Computed values

## Ir (Fm-3m), free-standing 1.09 nm thick (110) film, 8 atomic layers, with 9.5 N atoms/nm² adsorbed in an ordered layer on the top face, 300 K, current along [001]
RPBE on rescaled r²SCAN geometries results
remark: not checked against measurements
width-normalised ballistic conductance for a chemical potential shift of -0.2 eV: 12.8 G₀/nm
width-normalised ballistic conductance for a chemical potential shift of -0.1 eV: 13.6 G₀/nm
width-normalised ballistic conductance for a chemical potential shift of +0.1 eV: 13.8 G₀/nm
width-normalised ballistic conductance for a chemical potential shift of +0.2 eV: 13.5 G₀/nm